Calculated properties

| compound | system | functional | shortest Mg-H distance [Å] |
|---|---|---|---|
| one Mg atom on free-standing monolayer h-BN with a four-atom hole (one N and its three neighbours) whose 6 rim atoms each carry one H | at the transition state for passing through | r2SCAN+rVV10 | 2.22 |